Calculated properties

Within RPBE//rev-vdW-DF2, the reaction CH3NH2* → CH3* + NH2* on Si-terminated tetragonal MoSi2(112) is found to have an activation barrier from the adsorbed reactant of 1.73 eV and an energy of the transition state relative to the gas-phase reactant of 1.00 eV. the reaction CHCHCCH* → CHCHC* + CH* on Rh(211) was studied in RPBE//rev-vdW-DF2, where its activation barrier from the adsorbed reactant equals 0.57 eV. Mo(NH)Br₃* → Mo(HBr)NBr₂* on the Mo/N-terminated β-Mo₂N(001) surface was studied in rev-vdW-DF2 (remark: this method missed its lab check; the program warned about an electronic state), where its activation barrier from the adsorbed reactant equals 2.65 eV. Within RPBE//rev-vdW-DF2, the reaction Ru(CH3)Cp(CO)* → Ru(CH3)(Cp)* + CO* on Ru(0001) is found to have an activation barrier from the adsorbed reactant of 0.03 eV. the reaction C2H5* → C2H4* + H* on Al/Ni-terminated NiAl(110) precovered with 4.3 CN per nm² (0.94 nm² cell) was studied in RPBE//rev-vdW-DF2 (remark: the search may have missed a lower arrangement of the layer), where its activation barrier from the adsorbed reactant equals 0.85 eV, its reverse activation barrier from the separately adsorbed products equals 0.51 eV and its energy of the transition state less that on the clean surface, both relative to the gas equals -0.10 eV. H₂O(a) → OH(a) + H(a) on the Mo(110) surface with a preadsorbed fluorine density of 10.7 atoms/nm² (simulation cell of 1.12 nm² in the surface plane) was studied in rev-vdW-DF2 (remark: this method missed its lab check on clean surfaces' barriers; the layer has a lower arrangement that the search missed; the barrier may be too high, as the path starts above the reactants' lowest state), where its activation barrier from the adsorbed reactant equals 0.91 eV, its reverse activation barrier from the separately adsorbed products equals 1.85 eV and its energy of the transition state less that on the clean surface, both relative to the gas equals 0.25 eV. Within rev-vdW-DF2, the surface reaction CH₃N(CH₃)CH₂CHN(C)CH₃_ads → CH₃N(CH₂)CH₂CHN(C)CH₃_ads + H_ads on CoAl(110), Al/Co termination (remark: this method missed its lab check) is found to have an activation barrier from the adsorbed reactant of 0.67 eV. Within r2SCAN+rVV10//rev-vdW-DF2, scission of surface-bound CoO(CH₂CHCH₂) into surface-bound CoO and CH₂CHCH₂ on Co(0001) (remark: the same calculation in rev-vdW-DF2 missed its lab check) is found to have an activation barrier from the adsorbed reactant of 0.93 eV.